Formula  System  Theory  Remark  Result
α-cristobalite SiO2(101) with 4.9 single silanols per nm²  reaction O-SiHMe2* + H → O-SiHMe(CH2)* + H2 (hydrogen abstraction by a radical; following O-H* + SiH2Me2 → O-SiHMe2* + H2; the grafted Si is bonded to one O of the surface), 1.63 nm² cell  r²SCAN+rVV10  -  zero-point correction to the activation barrier (from the adsorbed state) -0.08 eV; zero-point correction to the transition-state energy (relative to the separated reactants) -0.06 eV; zero-point correction to the reaction energy (from the separated reactants to the separated products) -0.08 eV
uncovered Ir(111) surface  reaction SiMe3* → SiMe2* + Me* (further dissociation; following SiMe3(NMe2) → SiMe3* + NMe2*; the grafted Si is bonded to one Ir of the surface), 1.02 nm² cell  r²SCAN+rVV10  -  zero-point correction to the activation barrier (from the start of the path) -0.02 eV; zero-point correction to the reaction energy -0.05 eV
hydroxylated α-Al₂O₃(0001) surface (15.3 bridging OH nm⁻²)  reaction O-H* + O-SiMe2(NMe2)* → (O)2SiMe2* + HNMe2 (later ligand exchange; following O-H* + SiMe2(NMe2)2 → O-SiMe2(NMe2)* + HNMe2; the grafted Si is bonded to one O of the surface), 1.37 nm² cell  r²SCAN+rVV10  -  zero-point correction to the activation barrier -0.04 eV; zero-point correction to the reaction energy (to the separated products) 0.01 eV
β-Si₃N₄(0001) with a mixed termination of 6.0 OH nm⁻² and 6.0 NH nm⁻²  etch step (*N)2(*NH)SiF + HF(g) → (*N)2SiF2···*NH2 (HF adding across the Si-N back bond (to *NH)), 1.50 nm² cell  r²SCAN+rVV10  the surface is metastable, as it has a lower form  zero-point correction to the activation barrier (from the adsorbed state) 0.03 eV; zero-point correction to the transition-state energy (relative to the separated reactants) 0.10 eV; zero-point correction to the adsorption energy before reaction 0.07 eV; zero-point correction to the reaction energy (from the separated reactants to the product) 0.15 eV
Si(100)-(2×1), with one H on each dimer atom  etch step (*O)2(*SiH)SiF + HF(g) + H2O(g) → (*O)(*SiH)SiF2 + *OH + H2O(g) (HF breaking the Si-O back bond, with H2O as the proton's relay; O inserted in two of its back bonds), 1.18 nm² cell  r²SCAN+rVV10  -  zero-point correction to the activation barrier (from the adsorbed state) -0.03 eV; zero-point correction to the transition-state energy (relative to the separated reactants) 0.14 eV; zero-point correction to the co-adsorption energy of both molecules before reaction 0.16 eV; zero-point correction to the reaction energy (from the separated reactants to the separated products) 0.10 eV
Co(0001) with its terrace covered by 4.8 F per nm²  etch step *CoF + *F → CoF2(g) (the Co is an adatom, and takes F from the terrace), 0.84 nm² cell  r²SCAN+rVV10  -  zero-point correction to the activation barrier (from the start of the path) -0.03 eV
Si0.5Ge0.5(100), with OH on each dimer's Si and H on its Ge, on alternate sides of the row  etch step (*Ge)(*GeH)(*Si)Si(OH) + H2O(g) → (*Ge)(*GeH)Si(OH)2 + *SiH (H2O breaking the Si-Si back bond), at the Si that starts bonded to O at 1.66, Si at 2.36, Ge at 2.40 and Ge at 2.47 Å, whose 2.36 Å bond breaks, 1.22 nm² cell  r²SCAN+rVV10  one random arrangement of the alloy  zero-point correction to the activation barrier (from the adsorbed state) -0.06 eV; zero-point correction to the transition-state energy (relative to the separated reactants) 0.06 eV; zero-point correction to the adsorption energy before reaction 0.12 eV; zero-point correction to the reaction energy (from the separated reactants to the product) 0.04 eV
clean GaN(101̄0) with one Al atom substituted at the nearest same-type surface site not bonded to the reaction site  reaction NH3(g) → NH2* + H* (dissociative adsorption; NH2 goes to the Ga atom and H to the N atom) at two bonded surface atoms (bare Ga and bare N), 1.32 nm² cell  r²SCAN+rVV10  the adsorbed state is at another site  zero-point correction to the activation barrier (from the adsorbed state) -0.15 eV; zero-point correction to the adsorption energy before reaction 0.12 eV
otherwise H-covered GaN(0001)  reaction SiH2(g) + NH2* → NH(SiH3)* (insertion in a surface bond) at a surface Ga atom, H on three top atoms in four, a neighbouring Ga bears H, 1.05 nm² cell  r²SCAN+rVV10  the surface rearranged as it relaxed  zero-point correction to the activation barrier (from the adsorbed state) -0.24 eV
Ru(0001) with its terrace covered by 1.0 F per nm²  etch step *RuF3 + *F → RuF4(g) (the Ru is an adatom, and takes F from the terrace), 1.01 nm² cell  r²SCAN+rVV10  a structure isn't fully relaxed  zero-point correction to the activation barrier -0.01 eV
Nb(110) with its terrace covered by 4.9 Cl per nm²  etch step *NbCl2 + *Cl → NbCl3(g) (the Nb is an adatom, and takes Cl from the terrace), 1.23 nm² cell  r²SCAN+rVV10  the saddle may be that of another motion  zero-point correction to the activation barrier -0.01 eV
otherwise H-covered 4H-SiC(0001) with bilayer steps  reaction H2(g) + Cl* → H* + HCl(g) (exchange with a surface group; the two bonds swap partners) at a surface C atom at a step's edge, a neighbouring C bears H, 2.62 nm² cell  r²SCAN+rVV10  other bonds change too  zero-point correction to the activation barrier (from the adsorbed state) 0.01 eV; zero-point correction to the transition-state energy (relative to the separated reactants) 0.05 eV; zero-point correction to the reaction energy (from the separated reactants to the separated products) 0.16 eV
pristine GaAs(110) surface  reaction MoO2Cl2 → MoO2Cl* + Cl* (dissociative adsorption), 1.35 nm² cell  r²SCAN+rVV10  -  zero-point correction to the activation barrier (from the adsorbed state) 0.00 eV; zero-point correction to the transition-state energy (relative to the separated reactants) 0.01 eV; zero-point correction to the adsorption energy before reaction 0.01 eV; zero-point correction to the reaction energy (from the separated reactants to the product) 0.01 eV
Cl-terminated Ge(111) with one Cl per top-layer Ge atom  etch step (*Ge)3GeCl + HCl(g) → (*Ge)2GeCl2 + *GeH (HCl breaking the Ge-Ge back bond), 1.25 nm² cell  r²SCAN+rVV10  -  zero-point correction to the activation barrier (from the adsorbed state) -0.06 eV; zero-point correction to the transition-state energy (relative to the separated reactants) -0.04 eV; zero-point correction to the adsorption energy before reaction 0.02 eV; zero-point correction to the reaction energy (from the separated reactants to the product) 0.06 eV
hydroxylated wurtzite ZnO(0001) with 5.6 bridging OH/nm²  reaction O-H* + MoO2Cl2 → O-MoO2Cl* + HCl (first ligand exchange), 1.08 nm² cell  r²SCAN+rVV10  a more strongly bound state lies off this path; other bonds change too; the polar slab has an unscreened field  zero-point correction to the activation barrier (from the adsorbed state) -0.14 eV; zero-point correction to the adsorption energy before reaction 0.10 eV
Pt(111) with its terrace covered by 3.7 Cl per nm²  etch step *PtCl2 + *Cl → PtCl3(g) (the Pt is an adatom, and takes Cl from the terrace), 1.07 nm² cell  r²SCAN+rVV10  its electronic state is in doubt  zero-point correction to the activation barrier -0.01 eV
clean (2×1)-reconstructed Si₀.₇₅Ge₀.₂₅(001) under −1.0% epitaxial strain, matched to Si  reaction AsH3(g) → AsH2* + H* (dissociative adsorption) at the two atoms of one dimer (bare Si and bare Si), 2.36 nm² cell  r²SCAN+rVV10  one random arrangement of the alloy  zero-point correction to the activation barrier (from the adsorbed state) -0.08 eV; zero-point correction to the transition-state energy (relative to the separated reactants) -0.01 eV; zero-point correction to the adsorption energy before reaction 0.07 eV; zero-point correction to the reaction energy (from the separated reactants to the product) 0.06 eV
AlN(0001), with OH on three in four of the top Al atoms and H2O on the rest  etch step *Al + *OH + HF(g) → *Al-F + H2O(g) (HF turning OH into H2O), 1.00 nm² cell  r²SCAN+rVV10  other bonds change too; the polar slab has an unscreened field; the surface is metastable, as it has a lower form  zero-point correction to the activation barrier (from the adsorbed state) 0.00 eV; zero-point correction to the adsorption energy before reaction 0.09 eV
Mo(110) with 5.4 Cl per nm² on its terrace  etch step *MoOCl2 + *Cl → MoOCl3(g) (the Mo is an adatom, and takes Cl from the terrace), 1.12 nm² cell  r²SCAN+rVV10  a structure isn't fully relaxed; the saddle may be that of another motion  zero-point correction to the activation barrier (from an intermediate) -0.02 eV
adsorbate-free Si(001)-(2×1) strained biaxially by +1.5% in the surface plane  reaction As (adatom) + Si (top layer) → As (top layer) + Si (adatom) (an adatom's exchange into the top layer), 2.44 nm² cell  r²SCAN+rVV10  a bare dimer is flat rather than buckled in some state; a structure isn't fully relaxed; on this stretched face a flat dimer may be lower  zero-point correction to the activation barrier -0.02 eV
rutile SnO₂(110) fluorinated to a coverage of 9.3 F atoms/nm²  ligand transfer F* + AlCl(CH3)2 → CH3* + AlFCl(CH3), which hands CH3 to a top Sn atom (originally bonded to 5 O and 1 F), 1.29 nm² cell  r²SCAN+rVV10  its electronic state is in doubt; other bonds change too; sensitive to the slab's thickness; the path was followed in a higher electronic state  zero-point correction to the activation barrier (from the start of the path) 0.06 eV
non-crystalline InGaZnO₄ with 6.9 surface OH per nm²  reaction O-Ta(NMe2)4* + H2O → O-Ta(NMe2)3(OH)* + HNMe2 (co-reactant's ligand exchange; following O-H* + Ta(NMe2)5 → O-Ta(NMe2)4* + HNMe2; the grafted Ta is bonded to two O of the surface), 1.16 nm² cell  r²SCAN+rVV10  one patch of a glass that a learned potential made  zero-point correction to the activation barrier (from the adsorbed state) -0.08 eV; zero-point correction to the transition-state energy (relative to the separated reactants) 0.04 eV; zero-point correction to the adsorption energy before reaction 0.12 eV; zero-point correction to the reaction energy (from the separated reactants to the separated products) 0.06 eV